Simulation summary

* (10-10)-oriented β-strontium monoaluminate surface [P6_3], outermost layer 2 O, subsurface O, from the bulk band edges: DFT (r2SCAN) CBM depth below vacuum 1.7 eV